wet chemical oxidation of the Si-Sn bond in SiGeSn (cluster model Si(OH)₃-SnH₃) by aqueous H₂O₂, 3 further explicit waters, etchant at 1 mol/L, multistep oxidation | ωB97M-V/SMD//B3LYP-D4 (remark: this method missed its lab check) | Gibbs free energy of association of the separated reactants into the reactant complex at 25 °C: 23.4 kJ/mol | Gibbs energy change from the separated reactants to the first intermediate (adduct) at 25 °C: 56.2 kJ/mol | ΔG_TS2 (Si-Sn breaking + H transfer, T = 25 °C, relative to the free reactants): 69.6 kJ/mol | G(INT2) − G(separated reactants) at 25 °C (bond broken, new group on the center): 35.1 kJ/mol | Gibbs energy of the third transition state relative to the separated reactants (Sn-O forms, O-O breaks and H transfer, 25 °C): 70.3 kJ/mol | G_rel of the product complex (25 °C, reference: infinitely separated reactants): -456.9 kJ/mol
wurtzite BeO, Co dopant on a Be site, with the pure elements as reservoirs | rev-vdW-DF2 with HSE06 band edges (remark: not checked against measurements) | energy of defect formation with the Fermi level at the gap centre: 5.82 eV | defect charge state q (EF at midgap): 0.00 e
perovskite CaTiO3 with 1 Nb for Ti and 1 N for O in 8 formula units, lowest arrangement found, stress-free, space group P1, pseudocubic axes a ≤ b ≤ c | DFT-LDA (remark: not checked against measurements; functionals disagree on how polar it is; includes local shifts around the defects) | mean Ti polar displacement ⟨ua⟩: 0.020 Å | mean polar displacement Δ_Ti along b: 0.017 Å | average Ti polar off-centering along c: 0.026 Å
non-crystalline Al₂SiO₅, reaction Al-O + HF → Al-F + H-O of one molecule with one Al-O bond, at one 1.8 Å bond picked as typical, with the attacked Al bonded to 4 O, and the leaving O to 1 Si and 2 Al at angles of 92° and 138° to the bond | r2SCAN on r2SCAN+rVV10 geometries (remark: not checked against measurements; a learned potential made the glass; other bonds change too; the search is unsure in glasses with a metal) | pre-reaction complex (PRC) formation energy from the free gas molecule and the empty glass host: 0.81 eV
c(4×4)α reconstruction of clean GaAs(001), reaction Zn(CH3)2(g) → ZnCH3* + CH3* (dissociative adsorption; ZnCH3 goes to the Ga atom and CH3 to the As atom) at the two atoms of one dimer (bare Ga and bare As), the dimer is the middle one of its block, 1.28 nm² cell | HSE06-D3(BJ)//r2SCAN+rVV10 (remark: not checked against measurements) | E_ads of the unreacted molecule (negative = bound): -0.62 eV | reaction energy with the separated reactants as the zero of energy, to the product: -1.30 eV
amorphous 1:2:1 indium-gallium-zinc oxide, Zn atom (bonded to 4 O; 3.72 Å from the defect) at interstitial H (charge +1; as a hydroxyl; nearest metals In at 2.5 Å, Ga at 2.5 Å, In at 2.6 Å, Ga at 3.0 Å and Ga at 3.0 Å) | r2SCAN meta-GGA (remark: such values missed their lab check; a learned potential made the glass; includes a lasting rearrangement of the glass) | nuclear quadrupole coupling constant C_Q of ⁶⁷Zn: 11.8 MHz | asymmetry parameter η of the electric field gradient tensor: 0.49
the aqueous conversion of [MoCl2(OH)3(H2O)]⁻ (distorted octahedral, triplet) to [MoCl2(OH)3]⁻ (trigonal bipyramidal, triplet), balanced by liquid water | PBE0-D3(BJ)/SMD//B3LYP-D4 with no outer waters (remark: not checked against measurements) | ΔG°(25 °C): -15.9 kJ/mol
CH₂CCH(ads) → CHCCH(ads) + H(ads) on CoSi₂(110) with mixed Co/Si termination | harmonic transition-state theory on rev-vdW-DF2 (remark: this method missed its lab check on barriers) | log10(kf/s⁻¹) at 200 °C: 3.8 | log10(kf/s⁻¹) at 300 °C: 5.5 | log10(kf/s⁻¹) at 400 °C: 6.7 | log10 kb (s⁻¹ per site, unit coverages) at 300 °C: 9.6
gaseous Mn(EtCp)2⁻, singlet, anion of: bis(ethylcyclopentadienyl)manganese | PBE0-D3(BJ)//ωB97X-D3(BJ) | electronic spin-state splitting (quintet minus singlet): 0.30 eV
tetragonal (P42/nmc) phase of ZrO₂ doped with Mn on 9.38% of cation sites, with 4.69% of the O sites vacant for charge compensation, stress-free, one quasi-random Zr29Mn3O61 cell | DFT (PBEsol) (remark: the same calculation in r2SCAN+rVV10 missed its lab check; a more distorted form of the stress-free polar phase is lower; an electronic state is unsure) | relative energy with respect to the ferroelectric Pca2_1 phase: -31.9 meV per formula unit
gas-phase reaction Rh(acac)(chd) → Rh(chd) + acac, acac: acetylacetonato, chd: 1,3-cyclohexadiene | a collision-limit estimate on PBE0-D3(BJ) (remark: not checked against measurements; a structure keeps a stray imaginary mode) | upper bound on log10(k∞/s⁻¹) at 200 °C: -26.2 | upper bound on log10(k∞/s⁻¹) at 300 °C: -17.9 | upper bound on log10(k∞/s⁻¹) at 400 °C: -12.0
amorphous indium-zinc oxide (1:1 In:Zn), O atom (bonded to 3 Zn; 3.57 Å from the defect) at an O vacancy (charge 0; the missing O was bonded to 2 In and 1 Zn; nearest metals In at 1.7 Å, Zn at 1.7 Å, In at 1.8 Å, Zn at 3.4 Å and Zn at 3.5 Å) | LAK on r2SCAN geometries (remark: such values missed their lab check; a learned potential made the glass) | C_Q (e²qQ/h) of ¹⁷O: 3.86 MHz